Computed values

Crystal; Case; Method; Remark; Molecular adsorption energy (negative if bound) [eV]
non-crystalline Si3N4 with 4.3 surface NH2 and 4.3 surface NH per square nanometer; (cyclopentadienyl)tris(dimethylamido)hafnium adsorbed, slab cell with a surface area of 1.16 nm²; rev-vdW-DF2//r2SCAN+rVV10; "not checked against measurements; a lower, reacted state exists; one patch of a glass that a learned potential made; the slab has a lower form"; -0.96
2×1-reconstructed Ge(100) with both atoms of each dimer terminated by one H apiece; SiH3Cl adsorbed, slab cell with a surface area of 1.28 nm²; rev-vdW-DF2//r2SCAN+rVV10; not checked against measurements; -0.25
a-TiO2 slab with 4.1 surface OH per nm²; "HfCl4 adsorbed on a full inhibitor layer of ethanol (bound by EtOH + OH* → C2H5O* + H2O; 4.1 per nm²), slab cell with a surface area of 1.46 nm²"; r2SCAN+rVV10; "not checked against measurements; includes a rearrangement of the surface; one patch of a glass that a learned potential made"; -1.90
methylated amorphous SiO2 (a model of SiOCH), with 2.8 Si-CH3 and 1.4 OH per nm², carrying the product of Mo(CO)6 → Mo(CO)5* + CO; H2 adsorbed, slab cell with a surface area of 1.45 nm²; HSE06-D3(BJ)//r2SCAN+rVV10; "not checked against measurements; one patch of a glass that a learned potential made; the slab may have a lower form"; -0.09
bare Mo(110) surface; ethanol adsorbed, slab cell with a surface area of 1.12 nm²; r2SCAN+rVV10; -; -1.08
bare Cu(111) surface; diethyl sulfide adsorbed, slab cell with a surface area of 0.88 nm²; optB88-vdW//r2SCAN+rVV10; not checked against measurements; -0.98
a-HfO2 slab with 6.7 surface OH per nm²; "(cyclopentadienyl)tris(dimethylamido)hafnium adsorbed on a full inhibitor layer of hexanethiol (bound by HexSH + OH* → C6H13S* + H2O; 4.2 per nm²), less one molecule per cell,, slab cell with a surface area of 1.19 nm²"; rev-vdW-DF2//r2SCAN+rVV10; "not checked against measurements; one patch of a glass that a learned potential made; the reference layer relaxed to a lower form"; -0.84
bare Ru(0001) surface; "tricarbonyl(trimethylenemethane)ruthenium adsorbed on a full inhibitor layer of 2,2,6,6-tetramethyl-3,5-heptanedione (enol) (bound by Hthd → C11H19O2* + ½ H2; 1.9 per nm²), less one molecule per cell,, slab cell with a surface area of 1.57 nm²"; r2SCAN+rVV10; not checked against measurements; -1.24